{"formula": "(110) surface of diamond covered with hydrogen except at the reaction site", "case": "reaction SiH2(g) → SiH2* (addition to dangling bonds; the Si atom bridges the two sites) at two bonded surface atoms (bare C and bare C), 1.07 nm² cell", "xc": "r2SCAN+rVV10", "r(Si-C) of the shorter of the two newly formed bonds in the final state [Å]": 1.87, "longer of the two new Si-C bond distances in the product [Å]": 1.87}
{"formula": "iridium in place of an hafnium atom in amorphous Hf₄₁Si₁₁N₄₈", "case": "mean over sites", "xc": "RPBE on r2SCAN geometries", "remark": "not checked against measurements; a learned potential made the glass; some hops don't start from their lowest state; only 1 site gave a value; sites were chosen for an easy hop of the host's atom", "defect-pair binding energy with a neighbouring V_Hf (positive: attractive, negative: repulsive) [eV]": -0.34, "relative activation energy for vacancy hopping vs Hf (barrier difference less binding) [eV]": -0.31}
{"formula": "polar orthorhombic (Pca21) ZrO2 with La on 3.12% of the cation sites and V on 3.12% of the cation sites", "case": "stress-free, one quasi-random Zr30LaVO64 cell, uniform polarization reversal with the polar and spacer layers swapping roles", "xc": "r2SCAN+rVV10", "remark": "this method missed its lab check; real films switch at far lower fields", "ideal coercive field from the steepest point of the switching energy profile, forward [MV/cm]": 6.4, "ideal coercive field from the steepest point of the switching energy profile, backward [MV/cm]": 7.4}
{"formula": "amorphous indium gallium oxide with an atomic In:Ga ratio of 1:5", "case": "O atom (bonded to 3 In and 1 Ga; 3.71 Å from the defect) at an O vacancy with one H 2.8 Å away (charge -1; as H on metal; the missing O was bonded to 3 Ga; the metals nearest to the vacant site are Ga at 1.5 Å, Ga at 1.7 Å, Ga at 2.2 Å, Ga at 3.2 Å and Ga at 3.3 Å)", "xc": "HSE06 on r2SCAN geometries", "remark": "such values missed their lab check; a learned potential made the glass; metals trap two of the electrons, and in HSE06 such forms are almost never as stable as charge +1", "¹⁷O quadrupolar coupling constant C_Q [MHz]": 3.11}
{"formula": "zirconium(IV) silicate", "sg": "I4₁/amd, tetragonal", "case": "Hᵢ-Hᵢ associate, charge 0, C2 symmetry", "xc": "RPBE at r2SCAN's lattice", "H-H bond distance at the defect site [Å]": 0.738}
{"formula": "AlCl₂F* → AlCl₂* + F* on an IrAl(110) slab (Al/Ir-terminated) with a preadsorbed F coverage of 11.7 nm⁻²", "case": "1.02 nm² cell", "xc": "rev-vdW-DF2", "remark": "this method missed its lab check on clean surfaces' barriers; the surface itself rearranges; an adsorbed state may be short-lived; the layer has a lower arrangement that the search missed; the layer rearranges into a higher form than its reference, and a lower one may exist; may include a further rebuilding of the surface; only an estimate, as no saddle converged", "barrier height from the adsorbed reactant to the transition state [eV]": 1.50}
{"formula": "germanium", "sg": "Fd3̄m, cubic", "case": "Ti on Ge's site at the perfect screw dislocation, Burgers vector 1/2⟨110⟩, line along ⟨110⟩, core structure: glide set, reconstructed with a double period, one defect per 16.1 Å of line", "xc": "HSE06 on r2SCAN geometries", "remark": "the same calculation in r2SCAN missed its lab check in Si; the clean core has a lower form, which was corrected for; an electronic state is unsure", "binding energy to the dislocation (positive = attractive) at a Fermi level 0.17 eV above the VBM [eV]": 1.19, "binding energy to the dislocation (positive = attractive) at a Fermi level 0.42 eV above the VBM [eV]": 1.39}
{"formula": "amorphous indium zinc oxide with an atomic In:Zn ratio of 5:1", "case": "60 In atoms, defect-free, quenched sample 5", "xc": "LAK on r2SCAN geometries", "remark": "such values missed their lab check, which had only other elements; a learned potential made the glass", "mean absolute ¹¹⁵In NQCC (C_Q) over all In nuclei [MHz]": 201, "site-averaged magnitude of the ¹¹⁵In NMR quadrupolar coupling C_Q (26 sites with 5 O in the first coordination shell) [MHz]": 212, "site-averaged magnitude of the ¹¹⁵In NMR quadrupolar coupling C_Q (32 sites with 6 O in the first coordination shell) [MHz]": 186}
{"formula": "elemental ruthenium", "sg": "P6₃/mmc, hexagonal", "case": "cleavage through a sheet of Ni on Ru sites in the (0001) plane, 3.95 Ni per nm² or 1 per 4 primitive cells of the plane, neutral cell, cut between atomic planes 2.13 Å apart", "xc": "r2SCAN+rVV10 on r2SCAN geometries", "remark": "the same calculation in r2SCAN missed its lab check", "change in relaxed cleavage energy per nickel atom (energy of segregation from the crystal to the cleaved surface, negative means embrittlement) [eV]": -0.54, "relative change in relaxed cleavage energy compared with the pristine crystal [%]": -5.3}
{"formula": "reaction AlH(iPr-amd)* → Al(iPr-amd)* + H* on Al/Cu-terminated η2-CuAl(001) (axes b < c < a)", "case": "iPr-amd: N,N'-diisopropylacetamidinate", "xc": "RPBE//rev-vdW-DF2", "remark": "the barrier may be far too high, as the path may not begin at the reactant's lowest pose; the top lies below the separated reactants or products", "barrier height from the adsorbed reactant to the transition state [eV]": 0.12}
{"formula": "an O vacancy with added H near the interface of Al2O3 on GaN(0001)", "case": "1.1 Å into the amorphous Al2O3 from interface 1, the Ga face, (0001), of GaN against Al2O3", "xc": "HISS", "remark": "one site in one model; includes a wider rearrangement of the stack; a lower structure may be missing; not checked against measurements", "E_bind(H) (isolated-atom reference, exothermic positive, EF at midgap of GaN) [eV]": 2.68}
{"formula": "zinc monoxide", "case": "point defect Rh_Zn, neutral, 3 unpaired electrons", "xc": "r2SCAN", "separation between the rhodium atom and each of its 3 nearest oxygen atoms [Å]": 2.13, "longitudinal force constant ΦL(Rh–O) for the 3 O atoms nearest to Rh [eV/Å²]": 5.9, "Rh–O distance (4th nearest O atom) [Å]": 2.15, "k_stretch(Rh–O) for the 4th nearest O [eV/Å²]": 5.3}
{"formula": "zinc-blende GaP", "sg": "F-43m", "case": "interstitial As, charge -1, no free-carrier scattering", "xc": "HSE06 (partly with r2SCAN force constants) + T-matrix and Boltzmann transport", "remark": "the same calculation in r2SCAN missed its lab check on dopants that give free carriers; the defect's scattering is probably a little low; from a small supercell, whose images affect the defect strongly", "lattice thermal conductivity κL (300 K, 1e17 defects/cm³) [W/mK]": 111, "phonon thermal conductivity at 300 K and a defect density of 1 × 10¹⁸ cm⁻³ [W/mK]": 93.7, "κ_lat(300 K) at a defect concentration of 1×10¹⁹ cm⁻³ [W/mK]": 56.2, "lattice thermal conductivity at 300 K for a defect concentration of 1 × 10²⁰ cm⁻³ [W/mK]": 25.1}
{"formula": "the first intermediate in the aqueous cleavage of the Si-N bond of Si(NH2)F2-NHSiH3 (a cluster model of silicon nitride) by two HF", "case": "3 further explicit waters, etchant at 1 mol/L, its parts already together, associative path; at this point: adduct", "xc": "ωB97M-V/SMD//B3LYP-D4", "Wiberg bond index (WBI) for the Si-N bond to the departing group": 0.77, "IAO partial charge of the central Si [e]": 1.96, "IAO charge on the leaving N [e]": -1.18}
{"formula": "monoclinic hafnium(IV) oxide", "sg": "P2₁/c, monoclinic", "case": "In_Hf-Nb_Hf associate, net spin 1 μB at charge -1 and 2 μB at charge -2, in a metastable form at charge -1", "xc": "r2SCAN", "remark": "the pair isn't bound at some charges", "generalised configuration coordinate offset ΔQ between the -1 and -2 charge states [amu^½ Å]": 1.39, "maximum ionic displacement between the -1 and -2 charge states [Å]": 0.10}
{"formula": "reactant complex of the gas-phase ligand exchange Sc(acac)3 + AlH3 → ScH(acac)2 + AlH2(acac)", "case": "singlet; acac: acetylacetonate", "xc": "r2SCAN-D4//ωB97X-D3(BJ)", "remark": "not checked against measurements", "enthalpy change from the free reactants at 298 K [kJ mol⁻¹]": -105.5}
{"formula": "initially clean a-Al₂O₃ with substitutional S_O at an areal density of 5.4 nm⁻²", "case": "1.11 nm² cell", "xc": "HSE06//r2SCAN+rVV10", "remark": "a rebuilt layer, which a real surface needn't reach; one patch of a glass that a learned potential made", "surface-modification-induced change in vacuum level relative to the electrostatic potential at the slab center [eV]": 1.22}
{"formula": "titanium(III) nitride", "sg": "Fm3̄m, cubic", "case": "cleavage through a sheet of interstitial B in the (100) plane, 2.79 B per nm² or 1 per 4 primitive cells of the plane, neutral cell, cut between atomic planes 2.12 Å apart, with Ti and N outermost on both sides", "xc": "r2SCAN", "remark": "not checked against measurements", "change in relaxed cleavage energy per boron atom (energy of segregation from the crystal to the cleaved surface, negative means embrittlement) [eV]": -3.52, "relative change in relaxed cleavage energy compared with the pristine crystal [%]": -53.2, "relaxed W_sep (total for the two surfaces) [J m⁻²]": 1.382}
{"formula": "a-In–Ga–Zn–O with cation ratio In:Ga:Zn = 5:1:6", "case": "16 O atoms (those within 4 Å of the defect) at an O vacancy with one H 2.4 Å away (charge -1; as H on metal; the missing O was bonded to 1 In and 2 Zn; the metals nearest to the vacant site are Zn at 1.5 Å, Zn at 1.6 Å, In at 2.4 Å, Zn at 2.8 Å and Zn at 2.9 Å)", "xc": "r2SCAN", "remark": "not checked against measurements; a learned potential made the glass; it may ionize in a larger cell; metals trap two of the electrons, and in HSE06 such forms are almost never as stable as charge +1; without the cell's charged background, about 0.2 eV higher per unit of positive charge", "average initial-state O 1s core-level binding energy shift relative to the same atoms in the defect-free structure [eV]": -0.04}
{"formula": "clean AlN(101̄0)", "case": "C atom (in C6H14N; bonded to 3 H and C; C-C 1.54 Å; one of 2 alike) of the adsorbed product of the step SiH3(NiPr2) → SiH3* + NiPr2*, coverage 1.08 per nm²", "xc": "r2SCAN+rVV10", "remark": "the product may have lower forms", "smallest bond length d(C–H) [Å]": 1.08, "maximum bond distance r_max(C–H) [Å]": 1.09, "height h above the top non-H atom of the adsorbate-free slab [Å]": 4.2}
{"formula": "CH₃CH₂I(ads) → CH₃CHI(ads) + H(ads) on Me-amd-precovered (2.5 nm⁻²) Rh(111)", "case": "1.57 nm² cell, Me-amd: N,N'-dimethylacetamidinate", "xc": "harmonic transition-state theory on rev-vdW-DF2", "remark": "this method missed its lab check on clean surfaces' barriers; the barrier may be too high, as the path starts above the reactants' lowest state; any barrier to entering the layer is left out", "log10(reaction probability per collision from the gas) at 300 °C, site blocking by the layer ignored": -4.6}
{"formula": "dissociation of adsorbed Si₂Cl₆ into 2 adsorbed SiCl₃ on the Si-terminated NbSi₂(101̄2) surface precovered with 16.9 Nb per nm²", "case": "1.53 nm² cell", "xc": "rev-vdW-DF2", "remark": "this method missed its lab check on clean surfaces' barriers; the surface itself rearranges; the layer rearranges into a lower form than its reference; the layer is metastable; only an estimate, as no saddle converged; a reactant or product has no intact minimum", "apparent activation energy relative to the gas-phase reactant [eV]": -1.91}
{"formula": "elementary step AlH(CH₃)₂* → AlH(CH₃)* + CH₃* over the Al termination of Al₃Ti(110) in the presence of preadsorbed bromine (8.6 atoms/nm²)", "case": "1.4 nm² cell", "xc": "rev-vdW-DF2", "remark": "this method missed its lab check on clean surfaces' barriers; the surface itself rearranges; the layer rearranges into a lower form than its reference; an adsorbed state may be short-lived; the layer has a lower arrangement that the search missed; the barrier may be far too high, as the path may not begin at the reactant's lowest pose; counts from the reactant's rearranged layer; may include a further rebuilding of the surface; only an estimate, as no saddle converged", "barrier height from the adsorbed reactant to the transition state [eV]": 1.45}
{"formula": "O vacancy near the interface of HfO₂/SiO₂ on the Si(110) substrate", "case": "4.8 Å into the amorphous HfO2 from interface 2, the first interface of SiO2 with HfO2, total charge +1, reaction: H in the O vacancy → the vacancy + H on a nearby anion", "xc": "r2SCAN", "remark": "one path at one site in one model; not checked against measurements", "barrier for the forward reaction [eV]": 2.86}
{"formula": "gallium mononitride", "case": "Mn_Ga-V_N associate, charge +2, spin 3/2, about Cs symmetry, nucleus: Ga with 3 N at 1.89 to 1.90 Å, 3.48 Å from the atom with the most spin, mean of 2 alike", "xc": "DD-PBE0 on HSE06 geometries", "remark": "may be spin-contaminated", "⁶⁹Ga quadrupole coupling constant [MHz]": 82.5, "Voronoi spin population of the atom [electrons]": -0.143}
{"formula": "Mo(PF₃)₆(g) + 2/3 Si₃H₈(g) → MoSi₂(s) + 6 PF₃(g) + 8/3 H₂(g)", "xc": "r2SCAN+rVV10//rev-vdW-DF2", "remark": "this method missed its lab check, putting depositions too far uphill", "Gibbs reaction energy at 200 °C, all gases at 1 bar each [eV]": -2.97, "Gibbs reaction energy at 300 °C, all gases at 1 bar each [eV]": -3.98, "Gibbs reaction energy at 400 °C, all gases at 1 bar each [eV]": -4.97}
{"formula": "indium monoarsenide", "sg": "F4̄3m, cubic", "case": "under a constant hydrostatic pressure of 4 GPa, in shear on (111) along [11-2], other stresses relaxed, stress and strain counted from the hydrostatic state", "xc": "PBEsol", "remark": "not checked against measurements", "ideal shear strength τ_max (first peak of true stress vs. strain) [GPa]": 2.49, "γ_eng at τ_peak [%]": 24.5}
{"formula": "α-cristobalite SiO2(101) with 4.9 single silanols per nm²", "case": "band of the Si-O stretch of O bonded to Hf and Si (mixed with the Hf-O stretch of O bonded to Hf and Si; one mode per cell) at the reacting site before the step O-HfI3* + NH3 → O-HfI2(NH2)* + HI (earlier: HfI4 binds at O-H and loses I as HI), 1.6 nm² cell", "xc": "PBEsol", "remark": "not checked against measurements; rough, from few k-points", "IIR per cell (in-plane, x + y) [km/mol]": 220}
{"formula": "otherwise H-passivated Si(001)-2×1 surface", "case": "reaction Si2Cl6(g) → Si2Cl5* + Cl* (dissociative adsorption) at neighbouring atoms of two dimers in one row (bare Si and bare Si), 2.36 nm² cell", "xc": "transition-state theory on RPBE//r2SCAN+rVV10", "remark": "r2SCAN+rVV10 missed its lab check on barriers", "base-10 logarithm of the per-site rate (s⁻¹, per free site) of barrier crossing from the gas at 1 Torr and 400 °C": -7.4, "base-10 logarithm of the per-site rate (s⁻¹, per free site) of barrier crossing from the gas at 1 Torr and 600 °C": -5.7, "base-10 logarithm of the per-site rate (s⁻¹, per free site) of barrier crossing from the gas at 1 Torr and 800 °C": -4.5, "base-10 logarithm of the per-site rate (s⁻¹, per free site) of barrier crossing from the gas at 1 Torr and 1000 °C": -3.7}
{"formula": "interstitial O₂ molecule in amorphous In-Ga-Zn oxide (In:Ga:Zn = 1:4:1)", "xc": "DD-PBE0", "remark": "a learned potential made the glass; not checked against measurements; it may sooner change its charge at most sites; a lower hop is often missed; one hop doesn't show how mobile it is", "std. dev. among sites neighboring voids of the lowest single-hop Ea for O₂ migration (charge 0) [eV]": 0.84}
{"formula": "interstitial H in amorphous In-Al oxide (In:Al = 2:1)", "xc": "HSE06", "remark": "a learned potential made the glass; not checked against measurements; only 6 of 12 sites gave a value; in r2SCAN it would probably ionise first at most sites; a larger cell would probably lower r2SCAN's barrier at some sites", "site-to-site standard deviation of the minimum single-hop barrier from metal-bound H to a hydroxyl, q = -1 [eV]": 0.21}
{"formula": "one Ca atom on free-standing monolayer h-BN with a six-atom hole (one ring)", "case": "where it lands", "xc": "r2SCAN+rVV10", "Bader partial charge of calcium [e]": 1.55, "site-projected moment of Ca (Hirshfeld scheme) [Bohr magnetons]": 0.00, "net spin moment [Bohr magnetons]": 0.0, "nearest-neighbour Ca–N distance [Å]": 2.40}